molecular O₂ at an interstitial site in a-InGaZnO₄ generated with a cooling rate of 3 K/ps (site adjoining a void, optimized at q = 0 to O₂ of spin multiplicity 3, one O with a 2.58 Å bond to In, the other with no M–O bond) was studied in r2SCAN meta-GGA (remark: a learned potential made the glass; not checked against measurements, and a related check on crystals missed; one site in one model), where its U_eff equals 0.26 eV.

aluminum cluster containing 4 atoms, supported on ruthenium(0001) (unreacted with the surface) was studied in DFT (PBEsol) (remark: the same calculation in r2SCAN+rVV10 missed its lab check; a larger cell may hold a lower, longer shape), where its energy of the heaped or upright form less the flat-lying form equals 1.63 eV.

Within DFT (PBEsol), rock salt GaN with Mg on 16.7% of the cation sites and Nb on 8.33% of the cation sites (stress-free, one quasi-random Ga36Mg8Nb4N48 cell) (remark: not checked against measurements) is found to have a unit-cell parameter a of 4.268 Å.

the gas-phase reaction cymene → cyclo[C(CH3)CHCHC(CHCH3)CHCH] + CH3 (cymene: p-cymene) was studied in ωB97M(2)//PBE0-D3(BJ), where its molar reaction enthalpy at 298 K equals 328.3 kJ mol⁻¹.

Within DFT (PBEsol), Mn diffusing interstitially in β-gallium(III) oxide (path: the lowest for long-range travel along one line, charge +2) (remark: not checked against measurements) is found to have an E_mig of 0.59 eV.

anatase TiO₂ co-doped with 1 Dy on Ti and 1 F on O sites per 8 formula units (energetically most favorable arrangement found, no external stress, Cm space group, axes of the anatase parent cell with a ≤ b) was studied in DFT (PBEsol) (remark: the same calculation in r2SCAN+rVV10 missed its lab check; the anatase cell is probably only metastable; the cell is polar, so this may be a frozen ferroelectric's response), where its polar soft-mode frequency ω_SM along a equals 126 cm^-1, its polar soft-mode frequency ω_SM along b equals 36 cm^-1, its frequency of the soft mode polarized along c equals 255 cm^-1, its soft-mode fraction of the ionic dielectric constant along a equals 0.16, its fractional soft-mode contribution to ε_ion along b equals 0.54 and its fractional soft-mode contribution to ε_ion along c equals 0.10.

Within HSE06 hybrid DFT, interstitial H in rutile TiO2 [P42/mnm] (charge 0, spin 1/2, about C1 symmetry, nucleus: Ti with 6 O at 1.97 to 2.12 Å, with the most spin) (remark: not checked against measurements) is found to have an e²qQ/h of ⁴⁷Ti of 29.5 MHz and an EFG asymmetry parameter η of 0.31.

Ga diffusing by the vacancy mechanism in titanium trialuminide [I4/mmm] (substitutional on the Al site, paired with V_Al) was studied in optB86b-vdW on r2SCAN geometries (remark: not checked against measurements; a lower resting form in this method isn't counted; an upper bound; activation energies built on it missed their lab check), where its barrier to migration parallel to the (001) plane equals 0.78 eV, its upper bound on the migration barrier for three-dimensional diffusion equals 1.10 eV and its highest saddle-point energy for solute jumps, relative to the most stable solute–vacancy pair equals 0.65 eV.

Within B3LYP-D4/C-PCM, the first intermediate in the aqueous cleavage of the Si-N bond of Si(OH)3-NH2 (a cluster model of silicon nitride) by OH⁻ (1 further explicit water, etchant at 1 mol/L, associative path; at this point: adduct) is found to have a Si–N distance to the leaving group of 1.768 Å.

Within r2SCAN on HSE06 geometries, the point defect Cᵢ in gallium(III) arsenide (charge 0, spin 1, about Cs symmetry, nucleus: As with 1 C at 1.84 Å and 2 Ga at 2.41 Å, 1.84 Å from the atom with the most spin) (remark: the isotropic part lacks core polarization; in a test radical the isotropic part was over 25% off the all-electron value) is found to have a ⁷⁵As isotropic hyperfine coupling constant a_iso of 33.4 MHz and a ⁷⁵As anisotropic hyperfine constant b (A∥ = a + 2b) of 107 MHz.

Within HSE06 hybrid DFT, wurtzite GaN co-doped with Li (4.17% of cation sites) and Zr (8.33% of cation sites) (zero stress, one Ga₄₂Zr₄Li₂N₄₈ special quasirandom structure (SQS)) (remark: the same calculation in r2SCAN+rVV10 missed its lab check) is found to have an ε_∞ perpendicular to c of 5.28 and an ε_zz^∞ (z ∥ c) of 5.43.

HfAl [Cmcm] (Hf excess of 0.2 at.%) was studied in PBEsol + transition-state theory with r2SCAN vibrations (remark: the same calculation in r2SCAN missed its lab check on diffusion in compounds; a lower path may exist), where its local Arrhenius slope −k_B ∂ln D/∂(1/T) at 300 °C for net-transport, non-tracer D of Al along c equals 2.39 eV, its log₁₀(D_c / cm² s⁻¹) for net Al transport at 100 °C (non-tracer) equals -35.4, its log₁₀(D_c / cm² s⁻¹) for net Al transport at 300 °C (non-tracer) equals -24.5 and its log₁₀(D_c / cm² s⁻¹) for net Al transport at 400 °C (non-tracer) equals -21.3.